First-principles data

Ga5Al3C2O8 (P1) / r2SCAN+D4 (remark: doubtful: it includes the strain energy of another functional's geometry) / energy of mixing ΔE_mix (reference states: Al4CO4 and Ga4CO4, both in space group Cmc21) -2.952 meV per atom
AlNaSiO4 (I-4) / revTPSS / calculated band gap 5.1 eV